interstitial C near the interface of nitrided SiO2 on the polar faces of 4H-SiC, 2.2 Å into the amorphous SiO2 from interface 2, the C face, (000-1), of 4H-SiC against nitrided SiO2, bonded to 1 O + 1 Si at charge +2, bonded to 1 O + 2 Si at charge -2 by r²SCAN (remark: one site in one model; a metastable level in HSE06; includes a wider rearrangement of the stack; not converged with the cell's size; the same calculation in HSE06 missed its lab check) -> +2/+1 trap level above the valence band edge of 4H-SiC 0.99 eV